Crystal & System & Functional & Remark & on-site force constant of H along the softest direction [eV/Å²] & H self-force constant in the principal direction of intermediate stiffness [eV/Å²] & on-site force constant of H along the stiffest direction [eV/Å²] \\
\hline
GaSb-I & hydrogen atom occupying an antimony lattice site, charge q = 0, off-site relaxation of H, quasi-interstitial beside the vacant site & r2SCAN & rough, as an atom is too loosely held to be harmonic & 0.8 & 0.9 & 12.5 \\